Simulation summary

1. C6H5IN2 (P-1): PET-MAD-S 1.6+D3(BJ) (machine-learned potential) lowest q = 0 optical phonon frequency ν_opt (minus sign if imaginary) 53.61 cm^-1
2. cobalt boride Co₂B (P6₃/mmc, #194): DFT-PBEsol lowest q = 0 optical phonon frequency ν_opt (minus sign if imaginary) 105.4 cm^-1
3. Sr₃In₂Cu₂O₅Se₂ (I4/mmm, #139): SevenNet-l3i5 (machine-learned potential) lowest q = 0 optical phonon frequency ν_opt (minus sign if imaginary) -105.0 cm^-1
4. ordered Cd₀.₁₂₅Zn₀.₈₇₅ (Fm3̄m, #225): MACE-MPA-0 (machine-learned potential) lowest q = 0 optical phonon frequency ν_opt (minus sign if imaginary) 47.09 cm^-1
5. strontium platinum silver phosphide Sr₂Pt₄AgP₃ (P4̄m2, #115): PET-MAD-S 1.6 (machine-learned potential) lowest q = 0 optical phonon frequency ν_opt (minus sign if imaginary) 20.91 cm^-1
6. HfMoSi3C5 (P3m1): PET-MAD-S 1.6 (machine-learned potential) lowest q = 0 optical phonon frequency ν_opt (minus sign if imaginary) 67.94 cm^-1
7. Au4Pt3 (Imm2): PET-OMat-S (machine-learned potential) lowest q = 0 optical phonon frequency ν_opt (minus sign if imaginary) 31.14 cm^-1
8. La-Co-Ga compound La₂Co₃Ga (R3̄m, #166): MACE-MPA-0 (machine-learned potential) lowest q = 0 optical phonon frequency ν_opt (minus sign if imaginary) 19.14 cm^-1
9. SrTaSbO₆ (P312, #149): MACE-MPA-0 (machine-learned potential) lowest q = 0 optical phonon frequency ν_opt (minus sign if imaginary) 91.17 cm^-1
10. Li₂Ba₂AsBi (P6̄m2, #187): DFT-PBEsol lowest q = 0 optical phonon frequency ν_opt (minus sign if imaginary) 60.82 cm^-1
11. β-InSe, under an applied pressure of 2 GPa: HSE06+D3 lowest q = 0 optical phonon frequency ν_opt (minus sign if imaginary) 20.34 cm^-1
12. strontium zirconium oxide Sr₄Zr₃O₁₀ (I4/mmm, #139): SevenNet-l3i5+D3(BJ) (machine-learned potential) lowest q = 0 optical phonon frequency ν_opt (minus sign if imaginary) -66.85 cm^-1
13. parawollastonite-type CdSiO₃, +1% axial strain in the [010] direction: DFT-r2SCAN lowest q = 0 optical phonon frequency ν_opt (minus sign if imaginary) 39.99 cm^-1
14. iron ruthenium silicide Fe₅Ru₄Si₃ (Imm2, #44): SevenNet-0 (machine-learned potential) lowest q = 0 optical phonon frequency ν_opt (minus sign if imaginary) 44.91 cm^-1
15. copper rhodium fluoride Cu₂RhF₆ (R3̄, #148): r2SCAN+D3(BJ) lowest q = 0 optical phonon frequency ν_opt (minus sign if imaginary) -889.5 cm^-1
16. Ba-Ni-Au compound Ba₆NiAu (P3̄1c, #163): DFT-HSE06 lowest q = 0 optical phonon frequency ν_opt (minus sign if imaginary) 25.86 cm^-1